Simulation summary

LiCuMnSnO₄ [I-4]
functional: r²SCAN+U
mass density: 4.99 g cm⁻³
energy relative to competing phases: 212 meV/atom
DOS(EF): 0.01 per eV per atom

HfTaN3 [Pnma]
functional: r²SCANh
mass density: 12.79 g cm⁻³
energy relative to competing phases: 96 meV/atom

Zr₆MnBi₂ [P-62m]
functional: r²SCAN
mass density: 8.30 g cm⁻³
energy relative to competing phases: -25 meV/atom
cohesive energy: 5.00 eV/atom
DOS(EF): 0.55 per eV per atom

WB₆ [R-3m]
functional: r²SCAN
mass density: 7.43 g cm⁻³
energy relative to competing phases: 134 meV/atom
cohesive energy: 6.49 eV/atom
DOS(EF): 0.30 per eV per atom

MnFeGe [Pnma]
functional: r²SCAN
mass density: 7.62 g cm⁻³
cohesive energy: 4.08 eV/atom
DOS(EF): 0.31 per eV per atom

Co2Al9 [P21/c]
functional: r²SCAN
mass density: 3.71 g cm⁻³
energy relative to competing phases: -17 meV/atom
cohesive energy: 4.08 eV/atom
DOS(EF): 0.23 per eV per atom
lab value: density 3.67 g/cm³ (monoclinic), cohesive energy 3.88 eV per atom (derived from measured elemental cohesive energies and formation heat)

ordered Sc₀.₇₅Al₀.₂₅N [I-43m]
functional: r²SCAN
mass density: 4.25 g cm⁻³
energy relative to competing phases: 130 meV/atom
cohesive energy: 6.27 eV/atom

CaMgIn2O5 [Cmcm]
functional: r²SCAN
mass density: 5.74 g cm⁻³
cohesive energy: 4.92 eV/atom

NiNb₂N₄ [C2/m]
functional: r²SCAN
mass density: 5.84 g cm⁻³
energy relative to competing phases: 98 meV/atom
cohesive energy: 5.96 eV/atom
DOS(EF): 0.16 per eV per atom

MgRu₃Sb₃ [Ia-3d]
functional: r²SCAN+rVV10
mass density: 9.22 g cm⁻³
energy relative to competing phases: 219 meV/atom
cohesive energy: 4.38 eV/atom
DOS(EF): 0.37 per eV per atom

AgTaSb₂Te₆ [P-3]
functional: r²SCAN+rVV10
mass density: 7.10 g cm⁻³
energy relative to competing phases: 67 meV/atom
cohesive energy: 3.36 eV/atom
DOS(EF): 0.34 per eV per atom

SrMg₃In [P6₃mc]
functional: r²SCAN
mass density: 3.30 g cm⁻³
energy relative to competing phases: 56 meV/atom
cohesive energy: 2.07 eV/atom
DOS(EF): 0.46 per eV per atom